Task: estimate the r²SCAN+rVV10 result for O<sub>3</sub> on Co(0001) with every fcc hollow filled by H (coverage 1.19 per nm², intact) (remark: at best metastable, as a reacted form is lower in r2SCAN+rVV10).
Answer: shortest bond from adsorbate O to surface Co 2.01 Å and largest change in O-O bond length on adsorption 0.177 Å